First-principles data

We ran HSE06 on Cs3 Li1 Se6 U2 (C2/m, No. 12) and found that its computed minimum direct band gap is 2.13 eV.